Y₂O₂Te [I4/mmm, No. 139] by r2SCAN+rVV10 → theoretical density 5.91 g/cm³, energy relative to competing phases -128 meV/atom, cohesive energy 6.68 eV atom⁻¹